| Compound | Space group | Case | Theory | Net spin on all the N atoms [electrons] | Net spin on all the O atoms [electrons] | Net spin on all the P atoms [electrons] | Net spin on all the Si atoms [electrons] | Net spin on all the Zr atoms [electrons] |
|---|---|---|---|---|---|---|---|---|
| ZrSiO4 | I41/amd | N on O's site next to P on Si's site, charge +1, spin 1/2, about Cs symmetry | DD-PBE0 on HSE06 geometries | 0.84 | 0.16 | 0.01 | 0.00 | -0.02 |